At the r²SCAN level, near-interfacial V_O in an amorphous HfO₂/InGa₃Zn₂O₈ bilayer, both layers amorphous (1.0 Å from interface 1 in a-HfO₂, coordinated by 3 Hf) (remark: one site in one model; one charge is only metastable; includes a wider rearrangement of the stack; a lower structure may be missing; the same calculation in HSE06 missed its lab check) shows a (+2/+1) charge transition level above the a-InGa₃Zn₂O₈ VBM of 4.01 eV and a (+2/0) charge transition level above the a-InGa₃Zn₂O₈ VBM of 3.55 eV.
According to r²SCAN, near-interfacial H_i defect in an a-Al₂O₃/a-InGa₃Zn₂O₈ stack (amorphous InGa₃Zn₂O₈ layer, 0.9 Å away from interface 1, bonded to 1 oxygen when the charge is +1, and to 1 gallium and 1 zinc when it is -1) (remark: one site in one model; one charge is only metastable; the glass itself may hold the carrier; its depth differs with its charge; the same calculation in HSE06 missed its lab check) has a (+1/-1) charge transition level above the a-InGa₃Zn₂O₈ VBM of 2.60 eV.